Simulation summary

NaPF4 (R-3m, rhombohedral) was studied in r²SCAN (remark: doubtful), where its average electron effective mass equals 2.28 m0.
Within GGA-PBEsol, Au2SrS4 (I4_1/a, tetragonal) is found to have an average electron effective mass of 0.99 m0.
SnSi5C6 (Cm) (+0.75% uniaxial strain along [001]) was studied in GFN1-xTB (tight binding), where its average electron effective mass equals 0.71 m0.
Within GFN1-xTB (tight binding), a nanosheet of WSeS (ε = +2.25% along the shortest lattice translation, zero transverse strain) is found to have an average electron effective mass of 0.41 m0.
rhombohedral GeSb2Te4 was studied in optB88-vdW, where its average electron effective mass equals 0.12 m0.
Al3Nb3N8 (P-6) was studied in r²SCAN, where its average electron effective mass equals 0.84 m0.
Within GGA-PBE, ZnCd2Se2Te (P3m1) is found to have an average electron effective mass of 0.06 m0.
Within GGA-PBE, 2H-ScCuO2 (P6_3/mmc, hexagonal) is found to have an average electron effective mass of 1.01 m0.
β-Si3N4 (P63/m) (+1% biaxial strain in the (10-10) plane) was studied in GGA-PBEsol, where its average electron effective mass equals 0.50 m0. Experimentally, Si3N4 (amorphous) has an electron mass of 0.5 m_e (film, approximate value).
A sheet of BiCl3 (on the lattice of YCl3) was studied in GGA-PBE, where its average electron effective mass equals 0.72 m0.
B2NP (P3m1, trigonal) was studied in GGA-PBEsol, where its average electron effective mass equals 0.41 m0.
cubic perovskite BiAlO3 (Pm-3m, cubic) was studied in vdW-DF, where its average electron effective mass equals 0.21 m0.
Mo2W2S5Se3 (Pm, monoclinic) (under uniaxial strain of -1.2% in the [100] direction) was studied in PBE+D3(BJ), where its average electron effective mass equals 0.67 m0.
AlB2N2P (P3m1, trigonal) was studied in GGA-PBEsol, where its average electron effective mass equals 0.51 m0.
Within RPBE, ordered Mg0.5Cd0.5S (R3m, rhombohedral) ((0001) in-plane biaxial strain of +2%, no out-of-plane cell relaxation) is found to have an average electron effective mass of 0.19 m0.
Within r²SCAN, ordered In0.8Ga0.2P (Imm2, orthorhombic) (under uniaxial strain of -2.4% in the [001] direction) is found to have an average electron effective mass of 0.09 m0.
Al2Sc5N7 (I-4m2) was studied in PW91, where its average electron effective mass equals 1.04 m0.
Within GGA-PBE, ZnPbCs2Br6 (P4/mmm, tetragonal) is found to have an average electron effective mass of 0.35 m0.
In2Sc3YN6 (Cm, monoclinic) (uniaxially strained by -2.25% along [100], zero transverse strain) was studied in WC, where its average electron effective mass equals 0.35 m0.
Within GGA-PBEsol, HfZrSiO6 (P2, monoclinic) (under 1.5 GPa) is found to have an average electron effective mass of 0.60 m0.
Within GGA-PBEsol, Cd4GeSiO8 (P3m1, trigonal) is found to have an average electron effective mass of 0.25 m0.
Within PBE+D3, CuCNO (R3m, rhombohedral) is found to have an average electron effective mass of 0.70 m0.
Ba2AsTaO6 (Fm-3m, cubic) was studied in GGA-PBE, where its average electron effective mass equals 0.63 m0.
AgScRb2Cl6 (P4/mmm, tetragonal) (under uniaxial strain of +3% in the [110] direction) was studied in GGA-PBEsol (remark: doubtful: the result may have an error that comes from the set-up or the analysis), where its average electron effective mass equals 2.80 m0.